Computed values

Compound & Symmetry & lab value & Functional & Remark & Result \\
\hline
Bi$_{2}$NiSiS$_{6}$ & P-1, triclinic & - & r²SCAN+rVV10 & - & maximum local magnetic moment 1.40 μ_B; J$_{s}$ 0.00 T; E(lowest non-FM order) − E(FM) -27 meV per magnetic atom \\
Ni2SnO5 & P-1 & - & r²SCAN+U+rVV10 & the magnetic order is undecided & maximum local magnetic moment 1.64 μ_B; J$_{s}$ 0.42 T; abs((N_↑ − N_↓)/(N_↑ + N_↓)) at E$_{F}$ 100 %; E(lowest non-FM order) − E(FM) 1 meV per magnetic atom \\
CrSn$_{2}$O$_{6}$ & P2$_{1}$/c, monoclinic & - & r²SCAN+U+rVV10 & the magnetic order is undecided & maximum local magnetic moment 1.93 μ_B \\
MnGeTeO$_{6}$ & P312, trigonal & - & r²SCAN+U+rVV10 & - & maximum local magnetic moment 4.34 μ_B; J$_{s}$ 0.00 T; E(lowest non-FM order) − E(FM) -7 meV per magnetic atom \\
CoRu$_{2}$ & P-3m1, trigonal & - & r2SCAN & the magnetic order is undecided & maximum local magnetic moment 1.99 μ_B; J$_{s}$ 0.00 T; abs((N_↑ − N_↓)/(N_↑ + N_↓)) at E$_{F}$ 0.00 %; E(lowest non-FM order) − E(FM) 0.0 meV per magnetic atom \\
silver difluoride (AgF$_{2}$) & Pna2$_{1}$, orthorhombic & AgF2 (orthorhombic, Pbca): ordered moment 0.66 μB (for Ag, 4.2 K) & r2SCAN & - & maximum local magnetic moment 0.48 μ_B; J$_{s}$ 0.00 T; E(lowest non-FM order) − E(FM) -53 meV per magnetic atom \\
La$_{4}$Zn$_{5}$P & P-1, triclinic & - & r2SCAN & the magnetic order is undecided & maximum local magnetic moment 0.10 μ_B; J$_{s}$ 0.00 T; abs((N_↑ − N_↓)/(N_↑ + N_↓)) at E$_{F}$ 1 % \\
CoPt$_{2}$Te$_{4}$ & Fd-3m, cubic & - & r²SCAN+rVV10 & - & maximum local magnetic moment 1.20 μ_B; J$_{s}$ 0.00 T; abs((N_↑ − N_↓)/(N_↑ + N_↓)) at E$_{F}$ 0.00 %; E(lowest non-FM order) − E(FM) -29 meV per magnetic atom \\
MgMnScO4 & Cm & - & r²SCAN+U & the magnetic order is undecided & maximum local magnetic moment 3.95 μ_B; J$_{s}$ 0.59 T; E(lowest non-FM order) − E(FM) 0.0 meV per magnetic atom \\
CrRh$_{4}$ & R-3m, rhombohedral & - & r2SCAN & - & maximum local magnetic moment 2.65 μ_B; J$_{s}$ 0.00 T; abs((N_↑ − N_↓)/(N_↑ + N_↓)) at E$_{F}$ 0.00 %; E(lowest non-FM order) − E(FM) -352 meV per magnetic atom \\
TiVN$_{2}$ & P4/mmm, tetragonal & - & r2SCAN & - & maximum local magnetic moment 1.44 μ_B; J$_{s}$ 0.00 T; abs((N_↑ − N_↓)/(N_↑ + N_↓)) at E$_{F}$ 0.00 %; E(lowest non-FM order) − E(FM) -195 meV per magnetic atom \\
VNi$_{2}$Bi & P6$_{3}$/mmc, hexagonal & - & r2SCAN & - & maximum local magnetic moment 2.14 μ_B; J$_{s}$ 0.00 T; abs((N_↑ − N_↓)/(N_↑ + N_↓)) at E$_{F}$ 0.00 %; E(lowest non-FM order) − E(FM) -122 meV per magnetic atom \\
RbAg$_{2}$F$_{4}$ & P2$_{1}$/m, monoclinic & - & r2SCAN & the magnetic order is undecided & maximum local magnetic moment 0.31 μ_B; J$_{s}$ 0.10 T; abs((N_↑ − N_↓)/(N_↑ + N_↓)) at E$_{F}$ 61 %; E(lowest non-FM order) − E(FM) 1 meV per magnetic atom \\
YWO$_{4}$ & Cmmm, orthorhombic & - & r²SCAN+U & - & maximum local magnetic moment 0.44 μ_B; J$_{s}$ 0.00 T; E(lowest non-FM order) − E(FM) -1 meV per magnetic atom \\
GaV$_{2}$O$_{6}$ & P2$_{1}$/c, monoclinic & - & r2SCAN & - & maximum local magnetic moment 0.41 μ_B; J$_{s}$ 0.13 T; E(lowest non-FM order) − E(FM) 7 meV per magnetic atom \\
Er$_{2}$Fe$_{6}$Co$_{6}$P$_{7}$ & P-6, hexagonal & - & r2SCAN & 4f moments left out & maximum local magnetic moment 2.31 μ_B; J$_{s}$ 0.18 T; abs((N_↑ − N_↓)/(N_↑ + N_↓)) at E$_{F}$ 67 %; E(lowest non-FM order) − E(FM) -94 meV per magnetic atom \\
lithium iron fluorosulphate (LiFe(SO$_{4}$)F) & P-1, triclinic & - & r²SCAN+U & the magnetic order is undecided & maximum local magnetic moment 3.41 μ_B; J$_{s}$ 0.13 T; E(lowest non-FM order) − E(FM) -5 meV per magnetic atom \\
Bi$_{2}$NiO$_{5}$ & P2$_{1}$2$_{1}$2$_{1}$, orthorhombic & - & r²SCAN+U+rVV10 & - & maximum local magnetic moment 1.68 μ_B; J$_{s}$ 0.00 T; E(lowest non-FM order) − E(FM) -15 meV per magnetic atom \\
VTc$_{2}$O$_{6}$ & P4$_{2}$/mnm, tetragonal & - & r²SCAN+U & the magnetic order is undecided & maximum local magnetic moment 1.52 μ_B; J$_{s}$ 0.00 T; E(lowest non-FM order) − E(FM) -56 meV per magnetic atom \\
LaCu$_{2}$InO$_{5}$ & Pna2$_{1}$, orthorhombic & - & r2SCAN & - & maximum local magnetic moment 0.64 μ_B; J$_{s}$ 0.00 T; E(lowest non-FM order) − E(FM) -1 meV per magnetic atom \\
Y$_{3}$MgSn$_{2}$ & P-4m2, tetragonal & - & r2SCAN & - & maximum local magnetic moment 0.32 μ_B; J$_{s}$ 0.16 T; abs((N_↑ − N_↓)/(N_↑ + N_↓)) at E$_{F}$ 18 %; E(lowest non-FM order) − E(FM) 7 meV per magnetic atom \\
Cu2CoGeS4 & I-42m & - & r2SCAN & - & maximum local magnetic moment 2.25 μ_B; J$_{s}$ 0.00 T; E(lowest non-FM order) − E(FM) -28 meV per magnetic atom \\
MnAl$_{3}$Ge & Pmm2, orthorhombic & - & r2SCAN & - & maximum local magnetic moment 3.55 μ_B; J$_{s}$ 0.00 T; abs((N_↑ − N_↓)/(N_↑ + N_↓)) at E$_{F}$ 0.00 %; E(lowest non-FM order) − E(FM) -12 meV per magnetic atom \\
Sc$_{2}$TaS$_{5}$ & P6$_{3}$/mmc, hexagonal & - & r²SCAN+rVV10 & the magnetic order is undecided & maximum local magnetic moment 0.21 μ_B; J$_{s}$ 0.03 T; abs((N_↑ − N_↓)/(N_↑ + N_↓)) at E$_{F}$ 9 %; E(lowest non-FM order) − E(FM) 0.0 meV per magnetic atom \\
ReCoCu2AuGe & P4/nmm & - & r2SCAN & the magnetic order is undecided & maximum local magnetic moment 1.16 μ_B; J$_{s}$ 0.14 T; abs((N_↑ − N_↓)/(N_↑ + N_↓)) at E$_{F}$ 0.00 %; E(lowest non-FM order) − E(FM) 1 meV per magnetic atom \\
Mn$_{4}$CN & I-4m2, tetragonal & - & optB86b-vdW & - & maximum local magnetic moment 2.09 μ_B; J$_{s}$ 0.00 T; abs((N_↑ − N_↓)/(N_↑ + N_↓)) at E$_{F}$ 0.00 %; E(lowest non-FM order) − E(FM) -61 meV per magnetic atom \\
NiAs-type vanadium monotelluride & P6$_{3}$/mmc, hexagonal & - & HSE06 & - & maximum local magnetic moment 2.64 μ_B; J$_{s}$ 0.00 T; E(lowest non-FM order) − E(FM) -133 meV per magnetic atom \\
TiCu$_{3}$P$_{2}$ & P2$_{1}$/m, monoclinic & - & r²SCAN+rVV10 & the magnetic order is undecided & maximum local magnetic moment 0.39 μ_B; J$_{s}$ 0.00 T; abs((N_↑ − N_↓)/(N_↑ + N_↓)) at E$_{F}$ 0.00 %; E(lowest non-FM order) − E(FM) -1 meV per magnetic atom \\
FeF3 & P6322 & FeF3 (R-3c): saturation magnetisation 0.00402 T (300 K, weak ferromagnetic moment); FeF3 (pyrochlore, Fd-3m): ordered moment 3.32 μB (for Fe, neutron diffraction) & r²SCAN+U & - & maximum local magnetic moment 4.08 μ_B; J$_{s}$ 0.00 T; E(lowest non-FM order) − E(FM) -119 meV per magnetic atom \\
FeAlGe$_{2}$ & R-3m, rhombohedral & - & r2SCAN & - & maximum local magnetic moment 1.78 μ_B; J$_{s}$ 0.00 T; abs((N_↑ − N_↓)/(N_↑ + N_↓)) at E$_{F}$ 0.00 %; E(lowest non-FM order) − E(FM) -74 meV per magnetic atom \\
LaThMo$_{2}$O$_{7}$ & Imma, orthorhombic & - & r²SCAN+U & - & maximum local magnetic moment 1.79 μ_B; J$_{s}$ 0.39 T; E(lowest non-FM order) − E(FM) 6 meV per magnetic atom \\
AlWO$_{5}$ & P-1, triclinic & - & r²SCAN+rVV10 & - & maximum local magnetic moment 0.56 μ_B; J$_{s}$ 0.00 T \\